DFT results

Task: estimate the G0W0 from r2SCAN result for Li2TiCl6 [R-3].
Answer: calculated excess of the least direct gap over the band gap by G0W0, before the exciton 0.03 eV

Q: What does G0W0 from r2SCAN give for cubic potassium lithium phosphide KLi₂P [Fm3̄m, no. 225]?
A: The calculated excess of the least direct gap over the band gap by G0W0, before the exciton is 0.12 eV.

Task: estimate the G0W0 from r2SCAN result for monoclinic sodium hafnium sulfide Na₂HfS₃ [C2/m, no. 12].
Answer: calculated excess of the least direct gap over the band gap by G0W0, before the exciton 0.14 eV

Q: What does G0W0 from r2SCAN give for Sr4Ti3O10 [I4/mmm]?
A: The calculated excess of the least direct gap over the band gap by G0W0, before the exciton is 0.43 eV.